formula & space group & theory & bulk elastic modulus [GPa] \\
\hline
NiFeGaO$_4$ & Imma & r²SCAN+U & 204 \\
CuRh(SO$_4$)$_2$ & C2/m & DFT (r2SCAN) & 64 \\
Fe$_4$Pd$_3$Pt$_9$ & R3m & DFT (r2SCAN) & 233 \\
Ca$_3$Y$_7$Co$_9$RuC$_{10}$ & P2 & DFT (r2SCAN) & 120 \\
SrNiN & Cmcm & DFT (r2SCAN) & 66 \\
Al2ZrO5 & Pbam & DFT (r2SCAN) & 163 \\
KNbSe2 & R3m & r²SCAN+rVV10 & 67 \\
Fe$_6$Ni$_2$Al & R-3 & DFT (r2SCAN) & 173 \\
C1 Mn1 Nb3 & Cm, No. 8 & DFT (r2SCAN) & 146 \\
KTi2BiTe & I4mm & DFT (r2SCAN) & 25 \\
YRh$_6$H$_{12}$ & R-3 & DFT (r2SCAN) & 147 \\
La$_2$Be$_2$GeSi & P6$_3$mc & DFT (r2SCAN) & 82 \\
Sr$_2$Th$_4$H$_{13}$ & P3m1 & DFT (r2SCAN) & 73 \\
Ba$_3$B$_{19}$O$_7$ & C2 & DFT (r2SCAN) & 151 \\
Ti$_2$Mn$_3$Ga & P6$_3$/mmc & DFT (r2SCAN) & 82 \\
Hf$_4$CrC$_5$ & I4/m & DFT (r2SCAN) & 231 \\
FeAl2 & Fd-3m & DFT (r2SCAN) & 115 \\
zinc-blende GeSi & F-43m & r²SCAN+rVV10 & 86 \\
P$_3$O$_6$F$_3$ & R3m & r²SCAN+rVV10 & 15 \\
ZrTi3Cr2Mn3Fe3 & P3m1 & DFT (r2SCAN) & 119 \\
TiTa$_2$Si$_2$N$_6$ & R-3m & DFT (r2SCAN) & 130 \\
LiBSe$_2$O$_8$ & P-4 & DFT (r2SCAN) & 27 \\
Mg$_2$SiB$_{48}$C$_2$ & C222 & DFT (r2SCAN) & 216 \\
ErCrCoSi$_2$ & P4/nmm & DFT (r2SCAN) & 125 \\